HISS predicts that InGa3AlSb5 [R3m, rhombohedral] (-2% biaxial strain in the (0001) plane) has a volume of 28.7 Å³ per atom.

DFT (LDA) predicts that MgCu2SiSe4 [Pmn2_1, orthorhombic] (+1.2% uniaxial strain along [010]) has an energy relative to the unstrained cell of 0.676 meV/atom and a uniaxial stress, positive in tension of 0.855 GPa.

BEEF-vdW predicts that Pt4Pd3Si [I4/mmm, tetragonal] has a density of states within about 0.2 eV of the Fermi level of 1.072 states/eV per atom.

DFT-PBEsol gives Ga3AsBi2 [P3m1, trigonal] (on the lattice of Ga3AsSb2) a density of states within about 0.2 eV of the Fermi level of 0.102 states/eV per atom.

rVV10 gives Ca2Al2Se5 [P-3m1] (+0.5% biaxial strain in the (0001) plane) an energy relative to the unstrained cell of 0.371 meV/atom and a mean in-plane stress, positive in tension of 0.442 GPa.

DFT-r2SCAN predicts that tetrapalladium sulfide (Pd4S) [P-42_1c, tetragonal] (+1% uniaxial strain along [110]) (remark: without LO-TO splitting) has a highest zone-center phonon of 320 cm⁻¹.

DFT-r2SCAN predicts that magnesium germanium nitride (MgGeN2) [P6_3/mmc, hexagonal] has a formation energy of 0.04 eV per atom.

WC predicts that MgYAu2 [P4/mmm, tetragonal] has a density of states within about 0.4 eV of the Fermi level of 0.520 states/eV per atom.

DFT-HSE06 predicts that VReP2 [P-3m1] has a computed band gap of 0.00 eV.

HSE03 predicts that Al8Sb5As3 [R3, rhombohedral] has a computed band gap of 0.32 eV.

PET-OMAD-S (machine-learned potential) gives InAl4N2As3 [I-4m2, tetragonal] (remark: without LO-TO splitting) a highest zone-center phonon of 512 cm⁻¹.

AM05 gives CsNa2P [Pmmn] an electron effective mass of 0.13 electron masses.

DFT-PBEsol predicts that SrCuZnGa2 [I-4m2] (on the lattice of SrAuZnGa2) has a resistivity times mean free path, ρλ (along c) of 12.57 10⁻¹⁶ Ω m².

DFT (LDA) predicts that CaH4O2Br2 [C2/m] (remark: doubtful: it includes the strain energy of another functional's geometry) has a formation energy of -1.65 eV per atom.

DFT-PBEsol gives Rb4AuI3 [Cmmm, orthorhombic] (remark: doubtful) a hole mass (harmonic mean over directions) of 4.263 m_e.

DFT-r2SCAN predicts that V3Ag4 [P6/mmm, hexagonal] has a volume of 15.5 Å³ per atom.